LAK run on K3Au5Tl [#74], r²SCAN geometry, a < c < b setting finished: mean Fermi velocity = 5.22 ×10⁵ m/s
DD-r2SCAN run on diamond cubic Si [Fd-3m], Te on Si's site next to a vacancy of Si, net spin 2 μB at charge 0 and 1 μB at charge -1 (remark: the spin is unsure; such values missed their lab check) finished: vertical photoionization energy (electron release from charge -1) = 0.37 eV, vertical emission energy if radiative (hole capture at charge -1) = 0.77 eV, vertical photoionization energy (hole release from charge 0) = 1.13 eV
ωB97X-D3(BJ) run on gaseous GeMe3(acac)⁻, doublet, anion of: (acetylacetonato)trimethylgermane (remark: the ion is at best metastable) finished: Hirshfeld charge on the Ge atom = 0.46 e, least positive Hirshfeld charge on one methyl ligand = -0.25 e, most positive Hirshfeld charge on one methyl ligand = -0.18 e, Hirshfeld charge on the acetylacetonato ligand = -0.86 e, Hirshfeld spin population on the Ge atom = 0.02, lowest Hirshfeld spin population on one methyl ligand = 0.00
HSE06 on r2SCAN geometries run on amorphous InGaZnO4, Ga atom (bonded to 4 O at 1.81 to 1.86 Å), defect-free, quenched sample 7 (remark: such values missed their lab check; a learned potential made the glass) finished: quadrupole coupling C_Q of ⁷¹Ga = -13.1 MHz
ωB97M-V//PBE0-D3(BJ) run on gas-phase reaction Pd(tfac)2 → Pd(tfac) + tfac, tfac: trifluoroacetylacetonato (remark: not checked against measurements; unsure, as CCSD(T) disagrees) finished: bond dissociation enthalpy at 298 K = 322.4 kJ/mol, Gibbs energy of reaction at 298 K and 1 bar = 252 kJ/mol, Gibbs energy of reaction at 500 K and 1 bar = 202 kJ/mol, Gibbs energy of reaction at 700 K and 1 bar = 152 kJ/mol
r2SCAN+rVV10 run on free-standing ZrO2 slab (parent phase: polar orthorhombic Pca21, orientation: (011), cation layers: 8), polarization along c, 1 OH⁻ adsorbed on the positive surface and 1 H⁺ on the negative surface per 38 Å² cell (remark: not checked against measurements; rough, as the bare film leaves this phase) finished: energy change from the bare film (per pair of charges put on the faces, taking up H2O, negative if favorable) = -1.074 eV
HSE06-D3(BJ)//r2SCAN+rVV10 run on pristine (0001) facet of β-phase Si3N4, etch step CH3F(g) → CH3 (on 1 N) + F (on 1 Si) (CH3F breaking its C-F bond), computational cell spanning 1.50 nm² in the surface plane (remark: not checked against measurements; a lower path may exist; the surface is metastable, as it has a lower form) finished: activation barrier (from the adsorbed state) = 0.85 eV, transition-state energy (relative to the separated reactants) = -0.26 eV, reverse barrier = 4.17 eV
PBEsol + harmonic transition-state theory on rescaled r2SCAN geometries and vibrations run on one carbon atom introduced into the amorphous Ru50Ta50 structure, over-barrier hopping only, averaged over simulation cells (remark: not checked against measurements; for H in metallic glasses such barriers are mostly above the measured ones; a learned potential made the glass; may be off by several orders of magnitude) finished: log10 of the diffusivity in m²/s (25 °C) = -39.4, log10 of the diffusivity in m²/s (100 °C) = -32.8, log10 of the diffusivity in m²/s (400 °C) = -21.1